Calculated properties

hexagonal 2H-WSe₂ (P63/mmc) with Se sites 1% occupied by Cl (3.2×10²⁰ dopants/cm³), periodically doped layered bulk, dopants neutral, r2SCAN+rVV10 cell kept as before doping by r2SCAN+rVV10 (remark: not checked against measurements) → mean Δa/a_0 (free cell) -0.088 %, fractional change in the c lattice constant if the supercell were relaxed -0.089 %, relative change in lattice parameter perpendicular to c at zero stress -0.087 %, solute lattice expansion coefficient (linear strain per solute number density) -2.72 Å^3, computed lattice-strain contribution to the doping-induced band gap change -0.003 eV
diamond (Fd-3m) with Ga on 3.12% of the C sites (5.5×10²¹ cm⁻³), periodic array of neutral dopants, at the undoped r2SCAN lattice by r2SCAN → mean Δa/a_0 (free cell) 2.008 %, solute lattice expansion coefficient (linear strain per solute number density) 3.62 Å^3